DFT results

Crystal & Space group & System & Method & Remark & Result \\
\hline
ZrHfMn & Imma & - & SevenNet-0 (machine-learned potential) & - & bulk modulus B 145 GPa \\
CsSnClIBr & P4/mmm & +2.4% strain applied along the [100] axis & GLLB-SC & - & calculated direct band gap 0.747 eV \\
GdBN$_{2}$ & R$\bar{3}$c & - & PBE+U & - & largest local spin magnetic moment μ$_{spin}$ 6.850 μB \\
WReO$_{6}$ & P4/mmm & - & DFT (PBE) & - & density of electronic states g(E) within roughly 0.2 eV on either side of the Fermi level 0.169 states/eV per atom \\
Pb$_{2}$TiSnO$_{6}$ & P4mm & - & DFT (PBEsol) & doubtful & electron effective mass m* 0.77 mₑ \\
Mn$_{2}$CrO$_{4}$ & C2/c & - & DFT (r2SCAN) & - & volume 11 Å³ per atom \\
BaSnS$_{2}$ & R$\bar{3}$m & - & PET-OMat-S (machine-learned potential) & - & bulk modulus B 45 GPa \\
LaY$_{4}$N$_{5}$ & R$\bar{3}$m & under biaxial strain of -1% in the (0001) plane & DFT (PBE) & - & lowest optical phonon frequency at Γ (imaginary shown as negative) -44.05 cm⁻¹ \\
ZrPd3Si2Ge2 & Pm & - & MACE-MPA-0 (machine-learned potential) & - & volume 17 Å³ per atom \\
Li8CoO6 & P63cm & -1% uniaxial strain along [0001] & DFT (PBE) & doubtful: the gap is so narrow that the bands may be crossed or inverted & calculated E$_{gap}$ 0.0 eV \\
MgZn$_{4}$O$_{5}$ & R$\bar{3}$m & - & DFT (PBE) & - & ΔH$_{f}$ -1.6 eV atom⁻¹ \\
Na$_{3}$Ag$_{2}$Cl$_{5}$ & C2/m & - & PBE0@PBE & - & calculated direct band gap 5.066 eV \\